- TlPuVCl6 in P-31c: r²SCAN+U+rVV10 m*_DOS (electrons) 21 m_0, NC (300 K) 2.4e+21 per cm³, ΔE to next CB (same spin) 0.00 eV, mh* (DOS) 22 m_0, effective density of states for holes at room temperature 2.6e+21 per cm³, separation of the two highest valence bands in the VBM spin channel 0.00 eV
- Sr3ScP3 in P2_1/c: r²SCAN+rVV10 theoretical E_gap 1.89 eV